Calculated properties

MACE-MPA-0 (machine-learned potential) gives Al5Ir4Ta (P4/mmm, #123) a volume of 14.2 Å^3/atom.
r2SCAN meta-GGA gives Al2AsGaP2 (Imm2, #44) a volume of 21.2 Å^3/atom.